Simulation summary

transition-state theory on r2SCAN+rVV10 predicts that the reaction [C8H17S]* + MoCl5 → Cl* + [C8H17S]MoCl4* at a full inhibitor layer of 1-octanethiol (bound by OctSH → C8H17S* + ½ H2; 6.1 per nm²), less one molecule per cell, on bare W(110) (1.48 nm² cell, gas at 10 Pa) (remark: not checked against measurements; from a constrained structure, not a true saddle; the adsorbed precursor is ionized, so this holds only at about one per cell; the top may be a constrained point on the way into the layer; with estimated vibrations) has a log10(A / s⁻¹) for the reaction from the adsorbed state at 400 °C of 12.2 and a lg(k/s⁻¹) for the reaction starting from the adsorbed state, 400 °C of 7.6.
transition-state theory on r2SCAN+rVV10 gives the reaction O-[C3H9Si]* + MoO2Cl2 → O-MoO2Cl* + [C3H9Si]Cl at a full inhibitor layer of (dimethylamino)trimethylsilane (bound by SiMe3(NMe2) + H* → SiC3H9* + C2H7N; 2.3 per nm²) on rutile SnO$_2$(110) terminated by 4.7 terminal and 4.7 bridging OH groups per nm² (surface cell area 1.29 nm², p = 10 Pa) (remark: not checked against measurements; an unconfirmed saddle; sensitive to the slab's thickness; with estimated vibrations) a log10(A / s⁻¹) for the reaction from the adsorbed state at 400 °C of 12.5 and a lg(k/s⁻¹) for the reaction starting from the adsorbed state, 400 °C of -3.1.
transition-state theory on r2SCAN+rVV10 gives the reaction HfCp(NMe2)3 → Hf(NMe2)3* + C5H5* (HfCp(NMe2)3 = (cyclopentadienyl)tris(dimethylamido)hafnium) on Ru(0001), with a quarter layer of O in hcp hollows (2×2) (1.01 nm² cell, gas at 10 Pa) (remark: this method missed its lab check on sticking probabilities; crowded by its periodic images; from a constrained structure, not a true saddle; the adsorbed molecule has a nearly broken bond; with estimated vibrations) a log10(A / s⁻¹) for the reaction from the adsorbed state at 250 °C of 13.0 and a lg(k/s⁻¹) for the reaction starting from the adsorbed state, 250 °C of 5.8.
transition-state theory on r2SCAN+rVV10 gives the reaction Ru(CO)3(tmm·H)* + H2 → RuH(CO)3(tmm·H)* + H* (with that H on an atom that held the fragment) on disordered RuO2 layer on Ru(0001), with 3.8 OH per nm² (a model of ruthenium's native oxide), carrying the product of O-H* + Ru(tmm)(CO)3 → O-Ru(CO)3(tmm·H)* (surface cell area 1.57 nm², p = 10 Pa) (remark: not checked against measurements; one patch of a glass that a learned potential made; the reference surface relaxed to a lower form; with estimated vibrations) a log10(A / s⁻¹) for the reaction from the adsorbed state at 250 °C of 11.6 and a lg(k/s⁻¹) for the reaction starting from the adsorbed state, 250 °C of -1.3.
transition-state theory on r2SCAN+rVV10 predicts that the reaction Hf(OiPr)4 → Hf(OiPr)3* + OiPr* (Hf(OiPr)4 = tetraisopropoxohafnium) on amorphous HfO$_2$ with 6.7 OH/nm² (surface cell area 2.39 nm², p = 10 Pa) (remark: this method missed its lab check on sticking probabilities; one patch of a glass that a learned potential made; other bonds change too; the saddle may be that of another motion; with estimated vibrations) has a log10(A / s⁻¹) for the reaction from the adsorbed state at 250 °C of 12.7 and a lg(k/s⁻¹) for the reaction starting from the adsorbed state, 250 °C of -2.0.
transition-state theory on r2SCAN+rVV10 gives the reaction Ru(cymene)(chd) → Ru(cymene)* + chd (Ru(cymene)(chd) = (1,3-cyclohexadiene)(p-cymene)ruthenium) on wurtzite CoO(0001) with 5.7 bridging OH per nm² (a model of cobalt's native oxide) (1.40 nm² cell, gas at 10 Pa) (remark: this method missed its lab check on sticking probabilities; a higher saddle may lie on the way; a lower path may exist; the saddle covers only part of the step; with estimated vibrations) a log10(A / s⁻¹) for the reaction from the adsorbed state at 250 °C of 13.9 and a lg(k/s⁻¹) for the reaction starting from the adsorbed state, 250 °C of -3.9.
transition-state theory on r2SCAN+rVV10 predicts that the reaction Co(CO)3(NO) → Co(CO)2(NO)* + CO* on bare TiN(100) (1.16 nm² cell, gas at 10 Pa) (remark: this method missed its lab check on sticking probabilities; from a constrained structure, not a true saddle; its electronic state is in doubt; the adsorbed molecule has a nearly broken bond; with estimated vibrations) has a log10(A / s⁻¹) for the reaction from the adsorbed state at 250 °C of 14.0 and a lg(k/s⁻¹) for the reaction starting from the adsorbed state, 250 °C of 4.8.
transition-state theory on r2SCAN+rVV10 predicts that the reaction Si-H* + MoOCl4 → Si-Cl* + MoHOCl3 on Si(100)-(2×1):NH$_2$,H (one pair per dimer, NH$_2$ confined to one side of the dimer row) (surface cell area 1.18 nm², p = 10 Pa) (remark: this method missed its lab check on sticking probabilities; an electron probably moves on adsorption; with estimated vibrations) has a log10(A / s⁻¹) for the reaction from the adsorbed state at 250 °C of 13.2 and a lg(k/s⁻¹) for the reaction starting from the adsorbed state, 250 °C of 4.3.
transition-state theory on r2SCAN+rVV10 gives the reaction [C6H6N]* + Ru(EtCp)2 → EtCp* + [C6H6N]Ru(EtCp) (Ru(EtCp)2 = bis(ethylcyclopentadienyl)ruthenium) at a full inhibitor layer of aniline (bound by aniline → C6H6N* + ½ H2; 4.3 per nm²), less one molecule per cell, on NiAl (110), bare (surface cell area 0.92 nm², p = 10 Pa) (remark: not checked against measurements; a higher saddle may lie on the way; a lower path may exist; crowded by its periodic images; from a constrained structure, not a true saddle; with estimated vibrations) a log10(A / s⁻¹) for the reaction from the adsorbed state at 250 °C of 14.0 and a lg(k/s⁻¹) for the reaction starting from the adsorbed state, 250 °C of -25.2.
transition-state theory on r2SCAN+rVV10 gives the reaction [C4H9S]* + SiH3(NSi2H6) → NSi2H6* + [C4H9S]SiH3 at a full inhibitor layer of butanethiol (bound by BuSH → C4H9S* + ½ H2; 6.1 per nm²) on bare (111) face of copper (surface cell area 1.48 nm², p = 10 Pa) (remark: not checked against measurements; a surface atom is drawn up, over an unknown barrier; from a constrained structure, not a true saddle; with estimated vibrations) a log10(A / s⁻¹) for the reaction from the adsorbed state at 250 °C of 10.0 and a lg(k/s⁻¹) for the reaction starting from the adsorbed state, 250 °C of -36.1.
transition-state theory on r2SCAN+rVV10 predicts that the reaction Ru(tmm)(CO)3 → Ru(tmm)(CO)2* + CO* (Ru(tmm)(CO)3 = tricarbonyl(trimethylenemethane)ruthenium) at a full inhibitor layer of butanethiol (bound by BuSH → C4H9S* + H*; 4.4 per nm²) on pristine NiSi(010) in the Pnma setting, where b is the smallest lattice parameter (surface cell area 1.13 nm², p = 10 Pa) (remark: not checked against measurements; the slab has a lower form; with estimated vibrations) has a log10(A / s⁻¹) for the reaction from the adsorbed state at 250 °C of 10.9 and a lg(k/s⁻¹) for the reaction starting from the adsorbed state, 250 °C of -10.3.
transition-state theory on r2SCAN+rVV10 predicts that the reaction Ge-H* + MoO2Cl2 → Ge-(MoO2Cl2·H)* on hydrogen-passivated Si$_{0.5}$Ge$_{0.5}$(100)-(2×1) surface with a single H on every dimer atom (surface cell area 1.22 nm², p = 10 Pa) (remark: this method missed its lab check on sticking probabilities; one random arrangement of the alloy; with estimated vibrations) has a log10(A / s⁻¹) for the reaction from the adsorbed state at 250 °C of 12.2 and a lg(k/s⁻¹) for the reaction starting from the adsorbed state, 250 °C of 2.9.
transition-state theory on r2SCAN+rVV10 gives the reaction O-[C3H9Si]* + CoCp(CO)2 → O-Co(CO)2* + [C3H9Si]C5H5 (CoCp(CO)2 = dicarbonyl(cyclopentadienyl)cobalt) at a full inhibitor layer of (dimethylamino)trimethylsilane (bound by SiMe3(NMe2) + H* → SiC3H9* + C2H7N; 2.8 per nm²) on amorphous SiO$_2$ with 4.1 OH/nm² (surface cell area 1.45 nm², p = 10 Pa) (remark: not checked against measurements; from a constrained structure, not a true saddle; one patch of a glass that a learned potential made; the slab has a lower form; with estimated vibrations) a log10(A / s⁻¹) for the reaction from the adsorbed state at 250 °C of 12.8.
transition-state theory on r2SCAN+rVV10 gives the reaction O-H* + Ru(EtCp)(NC4H4) → O-Ru(NC4H4)* + EtCpH (Ru(EtCp)(NC4H4) = (ethylcyclopentadienyl)(pyrrolyl)ruthenium) on hydroxylated ($\bar{1}$11) surface of monoclinic ZrO$_2$, with 4.5 bridging OH groups per nm² (surface cell area 1.33 nm², p = 10 Pa) (remark: this method missed its lab check on sticking probabilities; a higher saddle may lie on the way) a log10(A / s⁻¹) for the reaction from the adsorbed state at 250 °C of 13.3 and a lg(k/s⁻¹) for the reaction starting from the adsorbed state, 250 °C of -5.1.
transition-state theory on r2SCAN+rVV10 predicts that the reaction HfCl4 → HfCl3* + Cl* at a full inhibitor layer of (dimethylamino)trimethylsilane (bound by SiMe3(NMe2) + H* → SiC3H9* + C2H7N; 2.8 per nm²) on hydroxylated wurtzite ZnO(0001), with 5.6 bridging OH per nm² (1.44 nm² cell, gas at 10 Pa) (remark: not checked against measurements; the polar slab has an unscreened field; with estimated vibrations) has a log10(A / s⁻¹) for the reaction from the adsorbed state at 250 °C of 11.3 and a lg(k/s⁻¹) for the reaction starting from the adsorbed state, 250 °C of 2.0.
transition-state theory on r2SCAN+rVV10 gives the reaction Ta(NtBu)(NMe2)3 → Ta(NtBu)(NMe2)2* + NMe2* (Ta(NtBu)(NMe2)3 = (tert-butylimido)tris(dimethylamido)tantalum) at a full inhibitor layer of aniline (bound by aniline → C6H6N* + ½ H2; 2.6 per nm²) on bare (110) face of molybdenum (surface cell area 1.54 nm², p = 10 Pa) (remark: not checked against measurements; from a constrained structure, not a true saddle; with estimated vibrations) a log10(A / s⁻¹) for the reaction from the adsorbed state at 250 °C of 9.7 and a lg(k/s⁻¹) for the reaction starting from the adsorbed state, 250 °C of -25.1.